compound  space group  system  theory  remark  result
GeZrO₃  Amm2  -  DFT (LDA)  -  lowest optical phonon at the zone centre (negative if imaginary) -231.7 cm⁻¹
TiWRuNi  P4mm  -  DFT-PBE  -  lowest optical phonon at the zone centre (negative if imaginary) 141.7 cm⁻¹
ordered W₀.₅Mo₀.₅S₂  -  2D sheet, uniaxially strained in-plane by +2%, normal to a shortest lattice vector  PET-OMat-S (machine-learned potential)  -  lowest optical phonon at the zone centre (negative if imaginary) 139.0 cm⁻¹
Cd3SeTe2  P3m1  -1.2% uniaxial strain along [0001]  bond-order (force field)  -  lowest optical phonon at the zone centre (negative if imaginary) 42.04 cm⁻¹
ordered Ga₀.₅Al₀.₅BN₂  R3m  -  DFT-PBEsol  -  lowest optical phonon at the zone centre (negative if imaginary) 135.8 cm⁻¹; mean electronic relative permittivity 5.119; long-wavelength refractive index (mean over directions) 2.263; birefringence (extraordinary less ordinary index) 0.008
CsPbIF₂  P4/mmm  -  SevenNet-l3i5 (machine-learned potential)  -  lowest optical phonon at the zone centre (negative if imaginary) -110.8 cm⁻¹
ordered Na₀.₅Li₀.₅MnS₂  Pm  -  MACE-MPA-0 (machine-learned potential)  -  lowest optical phonon at the zone centre (negative if imaginary) 34.99 cm⁻¹
greenockite (cadmium monosulfide)  -  -  DFT-PBEsol  -  lowest optical phonon at the zone centre (negative if imaginary) 44.08 cm⁻¹
AgCuNiSn  Pmm2  -  PET-OMat-S (machine-learned potential)  doubtful: it relaxed to a cell whose proportions differ from the given one's by over 8%  lowest optical phonon at the zone centre (negative if imaginary) 42.83 cm⁻¹
CuPt-ordered GaP₀.₅As₀.₅  R3m  with the lattice vectors of Al₂PAs  DFT (LDA)  -  lowest optical phonon at the zone centre (negative if imaginary) 69.24 cm⁻¹
In₃P₂Sb  P3m1  -  revPBE+D3(BJ)  -  lowest optical phonon at the zone centre (negative if imaginary) 30.57 cm⁻¹
ordered Cs₀.₂₅Rb₀.₇₅Cl₀.₅Br₀.₅  I4/mmm  -  DFT (LDA)  -  lowest optical phonon at the zone centre (negative if imaginary) 29.86 cm⁻¹
CsVBr3  P63/mmc  -  DFT-PBEsol  not the ground state  lowest optical phonon at the zone centre (negative if imaginary) 31.18 cm⁻¹
Ni₂CuAl₂  P3m1  -  EAM (force field)  -  lowest optical phonon at the zone centre (negative if imaginary) 113.4 cm⁻¹
InSbSeTe₂  -  2D sheet  MACE-MPA-0 (machine-learned potential)  -  lowest optical phonon at the zone centre (negative if imaginary) 33.57 cm⁻¹
Sb2Te3  -  sheet, +1.5% biaxial strain in its plane  DFT (LDA)  -  lowest optical phonon at the zone centre (negative if imaginary) 48.75 cm⁻¹